Calculated properties

melt-quenched amorphous InGaZnO4 (quench rate 3 K/ps), O atom (bonded to 2 In and 1 Ga; 2.67 Å from the defect) at interstitial H (charge -1; as a hydroxyl; nearest metals Zn at 2.3 Å, Ga at 2.3 Å, In at 2.5 Å, Ga at 2.8 Å and In at 2.8 Å) by LAK on r2SCAN geometries (remark: such values missed their lab check; a learned potential made the glass; it may ionize in a larger cell; metals trap two of the electrons, and in HSE06 such forms are almost never as stable as charge +1) -> ¹⁷O quadrupolar coupling constant C_Q 4.75 MHz